Computed values

r2SCAN+U shifted to the HSE06 gap gives MnTlF4 in C2/c, monoclinic an index of refraction at 7° to the a-axis for a wavelength of 589 nm of 1.79, an index of refraction along b at a wavelength of 589 nm of 1.81 and a refractive index at 589 nm for light polarized nearly perpendicular to the ab plane of 1.83. r2SCAN+rVV10 shifted to the HSE06 gap gives InLaBa2Se5 in Cmc21, orthorhombic an a-axis refractive index at 589 nm of 2.81, an index of refraction along b at a wavelength of 589 nm of 2.65 and a RI at 589 nm (along c) of 2.80. r2SCAN+U shifted to the HSE06 gap gives NbFeNi2O6 in R3, rhombohedral an ordinary index no at 589 nm (E ⊥ c) of 2.39 and a RI at 589 nm (along c) of 2.31. r2SCAN+rVV10 shifted to the HSE06 gap predicts that Ti2MnS6 in P-3m1, trigonal has an ordinary index no at 589 nm (E ⊥ c) of 5.09 and a RI at 589 nm (along c) of 3.69. r2SCAN shifted to the HSE06 gap+SOC gives MoWTe4 in Cmm2, orthorhombic an a-axis refractive index at 589 nm of 4.92, an index of refraction along b at a wavelength of 589 nm of 3.75 and a RI at 589 nm (along c) of 4.77. r2SCAN shifted to the HSE06 gap gives Ga2Ag2GeO6 in C2/m, monoclinic a refractive index at 589 nm normal to the ab plane of 2.00, an a-axis refractive index at 589 nm of 2.03 and an index of refraction along b at a wavelength of 589 nm of 2.03. r2SCAN+rVV10 shifted to the HSE06 gap gives C14H8S4 in Cc a refractive index at 589 nm normal to the ab plane of 1.74, an index of refraction along b at a wavelength of 589 nm of 2.05 and an a-axis refractive index at 589 nm of 2.54. r2SCAN+rVV10 shifted to the HSE06 gap predicts that P2O3 in P21/c, monoclinic has a refractive index at 589 nm for light polarized nearly perpendicular to the ab plane of 1.77, an index of refraction along b at a wavelength of 589 nm of 1.87 and an index of refraction at 6° to the a-axis for a wavelength of 589 nm of 1.91. r2SCAN+rVV10 shifted to the HSE06 gap gives AlNd3S6 in Cmc21, orthorhombic an a-axis refractive index at 589 nm of 2.54, an index of refraction along b at a wavelength of 589 nm of 2.48 and a RI at 589 nm (along c) of 2.52. r2SCAN shifted to the HSE06 gap predicts that OsCs2H7 in C2/c, monoclinic has a n(589 nm) at 12° from the b axis of 1.81, an index of refraction at 33° to the a-axis for a wavelength of 589 nm of 1.83 and a n (λ = 589 nm, E at 7° to c) of 1.98. r2SCAN+rVV10 shifted to the HSE06 gap gives KSb5S8 in Pc, monoclinic a n (λ = 589 nm, E at 19° to c) of 3.11, an index of refraction along b at a wavelength of 589 nm of 3.58 and an index of refraction at 60° to the a-axis for a wavelength of 589 nm of 3.75. r2SCAN+rVV10 shifted to the HSE06 gap gives GdCsPo2 in R-3m, rhombohedral an ordinary index no at 589 nm (E ⊥ c) of 3.35 and a RI at 589 nm (along c) of 2.90. r2SCAN+rVV10 shifted to the HSE06 gap predicts that C10H10N4O in Cc has an index of refraction at 25° to the a-axis for a wavelength of 589 nm of 1.77, an index of refraction along b at a wavelength of 589 nm of 1.83 and a n (λ = 589 nm, E at 16° to c) of 1.90. r2SCAN shifted to the HSE06 gap predicts that TaNaS3 in C2/c, monoclinic has a refractive index at 589 nm normal to the bc plane of 2.76, a RI at 589 nm (along c) of 3.54 and an index of refraction along b at a wavelength of 589 nm of 3.66. r2SCAN shifted to the HSE06 gap+SOC gives AlPo in P63/mmc, hexagonal an ordinary index no at 589 nm (E ⊥ c) of 3.91 and a RI at 589 nm (along c) of 3.36. r2SCAN+U shifted to the HSE06 gap gives Mn2SO5H2 in Pnma, orthorhombic an a-axis refractive index at 589 nm of 1.77, an index of refraction along b at a wavelength of 589 nm of 1.80 and a RI at 589 nm (along c) of 1.76. r2SCAN shifted to the HSE06 gap gives LiN2HO6 in C2/c, monoclinic a n (λ = 589 nm, E at 11° to c) of 1.40, an index of refraction along b at a wavelength of 589 nm of 1.68 and an index of refraction at 11° to the a-axis for a wavelength of 589 nm of 1.77. r2SCAN shifted to the HSE06 gap predicts that AcAlTeO6 in P-31c has an ordinary index no at 589 nm (E ⊥ c) of 1.84 and a RI at 589 nm (along c) of 1.83. r2SCAN shifted to the HSE06 gap gives Ca2Na2CsF7 in I4/mmm, tetragonal an ordinary index no at 589 nm (E ⊥ c) of 1.43 and a RI at 589 nm (along c) of 1.44. r2SCAN+rVV10 shifted to the HSE06 gap predicts that BeRbAs in C2/m, monoclinic has a n (λ = 589 nm, E at 31° to c) of 2.22, an index of refraction at 46° to the a-axis for a wavelength of 589 nm of 2.74 and an index of refraction along b at a wavelength of 589 nm of 2.96. r2SCAN+rVV10 shifted to the HSE06 gap predicts that HgTlCsCl6 in P312, trigonal has an ordinary index no at 589 nm (E ⊥ c) of 1.83 and a RI at 589 nm (along c) of 1.82. r2SCAN+U shifted to the HSE06 gap predicts that MgFe4P4O16 in P-1, triclinic has a n(589 nm) at 12° from the b axis of 1.67, an index of refraction at 32° to the a-axis for a wavelength of 589 nm of 1.71 and a n (λ = 589 nm, E at 27° to c) of 1.73. r2SCAN+rVV10 shifted to the HSE06 gap predicts that VF5 in Pnma has an a-axis refractive index at 589 nm of 1.75, an index of refraction along b at a wavelength of 589 nm of 1.77 and a RI at 589 nm (along c) of 1.84. r2SCAN+rVV10 shifted to the HSE06 gap predicts that Bi2RaLi4 in R-3m, rhombohedral has an ordinary index no at 589 nm (E ⊥ c) of 3.95 and a RI at 589 nm (along c) of 4.22. r2SCAN+U shifted to the HSE06 gap gives CoMn2V3P6O24 in P1, triclinic a n(589 nm) at 44° from the b axis of 2.02, an index of refraction at 48° to the a-axis for a wavelength of 589 nm of 2.08 and a n (λ = 589 nm, E at 11° to c) of 2.24. r2SCAN+U+rVV10 shifted to the HSE06 gap gives Tl2FeSe2O6 in C2/m, monoclinic a n (λ = 589 nm, E at 7° to c) of 2.23, a 589 nm index of refraction with vibration direction approximately normal to (100) of 2.36 and an index of refraction along b at a wavelength of 589 nm of 2.43. r2SCAN shifted to the HSE06 gap gives InAs3O9 in Cc, monoclinic an index of refraction along b at a wavelength of 589 nm of 1.73, a refractive index at 589 nm normal to the ab plane of 1.75 and an a-axis refractive index at 589 nm of 1.76. r2SCAN shifted to the HSE06 gap predicts that CuNa4TeO6 in C2/c, monoclinic has an index of refraction at 14° to the a-axis for a wavelength of 589 nm of 1.75, an index of refraction along b at a wavelength of 589 nm of 1.79 and a n (λ = 589 nm, E at 29° to c) of 1.88. r2SCAN shifted to the HSE06 gap predicts that PmSmO2Cl2 in P4mm has an ordinary index no at 589 nm (E ⊥ c) of 2.03 and a RI at 589 nm (along c) of 1.99. r2SCAN shifted to the HSE06 gap predicts that inverse spinel In2MgO4 in Imma, orthorhombic has an a-axis refractive index at 589 nm of 1.95, an index of refraction along b at a wavelength of 589 nm of 2.00 and a RI at 589 nm (along c) of 1.98. r2SCAN+rVV10 shifted to the HSE06 gap predicts that Mn2BaSe3 in Cmcm, orthorhombic has an a-axis refractive index at 589 nm of 2.74, an index of refraction along b at a wavelength of 589 nm of 2.67 and a RI at 589 nm (along c) of 2.92. r2SCAN+rVV10 shifted to the HSE06 gap predicts that C8H16N2O6Zn in P21/c has a n (λ = 589 nm, E at 45° to c) of 1.60, an index of refraction at 32° to the a-axis for a wavelength of 589 nm of 1.64 and an index of refraction along b at a wavelength of 589 nm of 1.68.